DFT results

We ran DFT-PBEsol on a substitutional silicon impurity at the gallium site (Si_Ga) in Ga2Pt9Cr in P4/mmm (1-in-8 replacement) and found that its energy of substitution is 0.18 eV.

We ran DFT-HSE06 on Br substituting for P in chalcopyrite ZnSiP2 in I-42d (1 in 16) (remark: doubtful: it includes the strain energy of another functional's geometry) and found that its energy of substitution is 2.36 eV.

We ran TPSS on a substitutional antimony impurity at the tin site (Sb_Sn) (site 1 of 2) in SnMgO2 in Pmm2 (1-in-6 replacement) (remark: doubtful: it includes the strain energy of another functional's geometry) and found that its energy of substitution is 1.46 eV.

When a substitutional lead impurity at the tin site (Pb_Sn) in stannite-type SnHgCu2Se4 (1-in-5 replacement) is calculated with DFT (LDA) (remark: doubtful: it includes the strain energy of another functional's geometry), the energy of substitution is 0.48 eV.

When a substitutional tin impurity at the arsenic site (Sn_As) (site 5 of 5) in Al5GaAs5Sb in Pm (1-in-20 replacement) is calculated with DFT-HSE06 (remark: doubtful: it includes the strain energy of another functional's geometry), the energy of substitution is 2.69 eV.

We ran DFT (LDA) on a substitutional cadmium impurity at the gold site (Cd_Au) in AuKRbAs in Ama2 (1-in-8 replacement) (remark: doubtful: it includes the strain energy of another functional's geometry) and found that its energy of substitution is 0.93 eV.

We ran DFT-PBEsol on Pb substituting for In (site 1 of 2) in CdIn2SnO6 in R3 (1 in 6) and found that its energy of substitution is 2.16 eV.

We ran SevenNet-0 (machine-learned potential) on Hg substituting for Al in delafossite AgAlO2 in R-3m (1 in 7) and found that its energy of substitution is 8.57 eV.

When a substitutional phosphorus impurity at the nitrogen site (P_N) (site 4 of 6) in AlIn3Sc2N6 in Pmm2 (1-in-12 replacement) is calculated with DFT (LDA) (remark: doubtful: it includes the strain energy of another functional's geometry), the energy of substitution is 3.18 eV.

When a substitutional arsenic impurity at the selenium site (As_Se) (site 2 of 4) in RuTa3Se8 in Cm (1-in-16 replacement) is calculated with OFR2 (remark: doubtful: it includes the strain energy of another functional's geometry), the energy of substitution is 1.60 eV.

When a substitutional cadmium impurity at the copper site (Cd_Cu) in CuAgYLa in P4mm (1-in-8 replacement) is calculated with DFT-r2SCAN, the energy of substitution is -0.26 eV.

We ran DFT-HSE06 on Na substituting for Mo in β-MoB2 in R-3m (1 in 8) and found that its energy of substitution is 3.88 eV.

When Ga substituting for Ge (site 1 of 3) in Ti5Pt3Ni2Ge5 in C2 (1 in 10) is calculated with MACE-MPA-0 (machine-learned potential), the energy of substitution is 0.28 eV.

When a substitutional phosphorus impurity at the nitrogen site (P_N) in Ag3NO3Se in R3c (1-in-4 replacement) is calculated with r2SCAN+D3(BJ)-ATM, the energy of substitution is -1.13 eV.

When a substitutional mercury impurity at the zinc site (Hg_Zn) in AlZn4Cu4 in I4/mmm (1-in-12 replacement) is calculated with DFT-r2SCAN, the energy of substitution is 0.98 eV.

When a substitutional aluminum impurity at the manganese site (Al_Mn) in HMnOCl in Cmc21 (1-in-8 replacement) is calculated with r2SCAN+rVV10 (remark: doubtful: it includes the strain energy of another functional's geometry), the energy of substitution is 0.48 eV.

When a substitutional arsenic impurity at the tin site (As_Sn) in SnMgCa in P4/nmm (1-in-8 replacement) is calculated with PET-OMat-S (machine-learned potential), the energy of substitution is -0.46 eV.

When a substitutional gold impurity at the platinum site (Au_Pt) in Al3NiPtCo in P4/mmm (1-in-8 replacement) is calculated with DFT-r2SCAN, the energy of substitution is 1.47 eV.

We ran DFT-HSE06 on Sb substituting for P in Sr4PSe2 in P21/m (1 in 4) and found that its energy of substitution is -0.30 eV.

We ran DFT-HSE06 on a substitutional antimony impurity at the tellurium site (Sb_Te) (site 2 of 4) in Hg3Cd5Se2Te6 in Pmm2 (1-in-12 replacement) (remark: doubtful: it includes the strain energy of another functional's geometry) and found that its energy of substitution is 1.77 eV.

When a substitutional niobium impurity at the germanium site (Nb_Ge) in stannite-type ZnCu2GeTe4 (1-in-5 replacement) is calculated with DFT-PBEsol (remark: doubtful), the energy of substitution is 0.83 eV.

We ran BEEF-vdW on a substitutional lead impurity at the vanadium site (Pb_V) in L12 Co3V (1-in-8 replacement) and found that its energy of substitution is 3.02 eV.

When a substitutional carbon impurity at the germanium site (C_Ge) (next to 3 Si and 1 Sn) in ordered Sn0.125Ge0.25Si0.625 in Pm (1-in-8 replacement) is calculated with r2SCAN+rVV10, the energy of substitution is 1.46 eV.

We ran DFT-PBEsol on a substitutional yttrium impurity at the lanthanum site (Y_La) (8-fold site) in X1-lanthanum oxyorthosilicate (1-in-8 replacement) and found that its energy of substitution is 0.14 eV.